Simulation summary

[r2SCAN+rVV10] MFM capacitor at V = 0 (film: Pca21 Hf₀.₅Zr₀.₅O₂ (111), both electrodes: Ru (0001)), 6 cation planes thick, ordered alloy, hcp Ru strained to fit the film, abrupt single-domain model, polarization counted from cubic fluorite, with W in place of all the outermost cations and 1 O added for each outermost cation at its top interface, polarized toward the top interface, planes counted from the interface that the polarization points away from (remark: not checked against measurements; the film became distorted at an interface): LDOS at EF (cation plane 1) = 0.078 per eV per cation, LDOS at EF (cation plane 2) = 0.0046 per eV per cation, LDOS at EF (cation plane 3) = 0.00028 per eV per cation, LDOS at EF (cation plane 4) = 0.00099 per eV per cation, LDOS at EF (cation plane 5) = 0.018 per eV per cation, LDOS at EF (cation plane 6) = 0.56 per eV per cation